Simulation summary

VASP (LDA) run on 25 nm of Si with 4×10²⁰ cm⁻³ As on 3×10¹⁷ cm⁻³ B, after 0.0015 s at 1250 °C finished: advance of the dopant front during drive-in = 1.74 nm, R_□ = 239 Ω/sq, dopant profile abruptness at the junction = 0.275 nm/decade, active doping level at the surface = 22.2 10¹⁹ cm⁻³
Our DFT code (PBEsol) run on junction formed by annealing 20 nm of Si containing 5×10¹⁹ cm⁻³ P over a background doping of 1×10¹⁷ cm⁻³ In for 0.0065 s at 1200 °C finished: advance of the dopant front during drive-in = 2.91 nm, R_□ = 872 Ω/sq, dopant profile abruptness at the junction = 0.629 nm/decade, active doping level at the surface = 5.00 10¹⁹ cm⁻³
VASP (r2SCAN) with the Fermi model run on 35 nm of Si with 2×10²⁰ cm⁻³ P on 1×10¹⁸ cm⁻³ B, after 3 s at 1000 °C finished: advance of the dopant front during drive-in = 18.0 nm, R_□ = 195 Ω/sq, dopant profile abruptness at the junction = 1.68 nm/decade, active doping level at the surface = 14.0 10¹⁹ cm⁻³